Computed values

ZnTi4N3 in P63/mmc / r²SCAN / minimum plasma frequency over all directions 2.73 eV / maximum plasma frequency over all directions 3.33 eV / unscreened plasma frequency along a 3.33 eV / b-axis plasma frequency 3.33 eV / c-axis plasma energy ħω_p 2.73 eV / RMS Fermi velocity vF,rms 2.81 10⁵ m/s